Calculated properties

| Crystal | Space group | Case | Theory | Remark | Result |
|---|---|---|---|---|---|
| one H atom on free-standing graphene with a divacancy rebuilt as three pentagons and three heptagons | - | - | r2SCAN+rVV10 | barely checked against measurements | adsorption energy E_ads at the most favourable site (referenced to the free atom, positive means bound) 2.65 eV; ΔE relative to ½ H₂, deepest site -0.33 eV; deepest-site energy referenced to an adatom on the defect-free sheet -1.80 eV |
| Ru | P6₃/mmc, no. 194 | substitutional Al-Ti pair (both on Ru sites), 96-site supercell, pair separation 2.79 Å, lattice-site separation 2.71 Å, 4 common host neighbors | PBEsol on rescaled r2SCAN geometries | the same calculation in r2SCAN missed its lab check on indium's pairs in Cu and Ag | pair binding energy (positive when binding is favorable) -0.126 eV |
| Nb | Im-3m | H-O pair (interstitial H and interstitial O), 108-site supercell, 3.27 Å apart, sharing 1 host neighbour, H beside 4 Nb, O beside 6 Nb | PBEsol on rescaled r2SCAN geometries | not checked against measurements | pair binding energy (positive when binding is favorable) -0.148 eV |
| Cu | Fm-3m | V-O pair (V on Cu's site and interstitial O), 108-site supercell | DFT (r2SCAN) | not checked against measurements | E_bind for the most energetically favourable geometry found (positive if bound) 1.037 eV |
| Zr adatom on a free-standing 1T-SnS₂ monolayer with a nearest-neighbour S divacancy across the layer, one vacancy in the top and one in the bottom face | - | - | r2SCAN+rVV10 | this method missed its lab check; a lower state that displaces an atom of the sheet isn't counted | E_ads at the most favorable site, referenced to the isolated atom, positive for binding 7.56 eV; energy relative to bulk Zr at its deepest site -1.61 eV; energy relative to an adatom on the pristine sheet at its deepest site -1.44 eV |
| NiAl | Pm-3m | Ru-O pair (Ru on Ni's site and O off-centre on a vacant Ni site), CsCl type structure, 108-site supercell, 4.04 Å apart, on lattice sites 2.86 Å apart, sharing no host neighbours, O beside 4 Al and 1 Ni | DFT (r2SCAN) | not checked against measurements; may include binding to the vacancy beside O | pair binding energy (positive when binding is favorable) -0.020 eV |
| Mo | Im-3m | Cl-O pair (Cl on Mo's site and interstitial O), 108-site supercell, 4.08 Å apart, sharing 1 host neighbour, O beside 5 Mo | DFT (r2SCAN) | not checked against measurements; the interaction reaches far, so further shells and periodic images may matter | pair binding energy (positive when binding is favorable) 0.280 eV |
| NiSi | Pnma, no. 62 | As–O complex, with As substituting for Si and O sitting off-center in the Ni vacancy,, MnP-type, 96-site supercell, pair separation 2.91 Å, lattice-site separation 2.26 Å, no common host neighbors, O coordinated by 3 Si | PBEsol on rescaled r2SCAN geometries | not checked against measurements; may include binding to the vacancy beside O | pair binding energy (positive when binding is favorable) 0.495 eV |